Simulation summary

## Hg2SeTe [R3m], +1% biaxial strain in the (10-10) plane
PBEsol results
energy relative to the unstrained cell: 1.128 meV/atom
mean in-plane stress, positive in tension: 0.582 GPa

## B1 LaN, uniaxial strain ε = -2.4% along [001]
MACE-MPA-0 (machine-learned potential) results
energy relative to the unstrained cell: 5.131 meV/atom
uniaxial stress, positive in tension: -3.829 GPa

## hexagonal Cl1 Li1 [P63mc], -2.4% (0001) biaxial strain
SCAN results
energy relative to the unstrained cell: 3.782 meV/atom
mean in-plane stress, positive in tension: -1.109 GPa

## B20 RuSi, -1.5% (001) biaxial strain
PBEsol results
energy relative to the unstrained cell: 6.063 meV/atom
mean in-plane stress, positive in tension: -5.000 GPa

## PtPdTe2Se2 [Pm], +1.2% uniaxial strain along [010]
MACE-MPA-0 (machine-learned potential) results
energy relative to the unstrained cell: 0.830 meV/atom
uniaxial stress, positive in tension: 0.954 GPa

## rhombohedral ordered In0.5Ga0.5Se0.5Te0.5 [R3m], +1.5% (0001) biaxial strain
PET-OMAD-S+D3(BJ) (machine-learned potential) results
energy relative to the unstrained cell: 3.479 meV/atom
mean in-plane stress, positive in tension: 1.256 GPa

## orthorhombic Co1 Fe1 Ni1 Pt1 [Pmmm], +1.6% strain along [001], no Poisson relaxation
PET-OMat-S (machine-learned potential) results
energy relative to the unstrained cell: 2.906 meV/atom
uniaxial stress, positive in tension: 4.630 GPa

## rhombohedral Al2 Mo3 Nb3 [R32], -2% (0001) biaxial strain
PET-OMat-S (machine-learned potential) results
energy relative to the unstrained cell: 11.02 meV/atom
mean in-plane stress, positive in tension: -5.600 GPa